Within DFT (PBEsol), BaIrSiO₆ in P312, #149 (remark: doubtful) is found to have a ΔHf of -1.96 eV per atom.
Within SG4, TaGaO2 in R-3m is found to have a D(E) averaged from about 0.2 eV below to about 0.2 eV above EF of 0.310 states/eV per atom and an avg. Fermi velocity vF of 6.952 10⁵ m/s.
Nb₅Se₂ in I4/mmm, #139 was studied in rev-vdW-DF2, where its calculated band-gap energy equals 0.00 eV.
BeHg₃Se₂Te₂ in Cmm2, #35 was studied in PET-MAD-S 1.6+D3(BJ) (machine-learned potential), where its average volume per atom equals 28.3 Å^3/atom.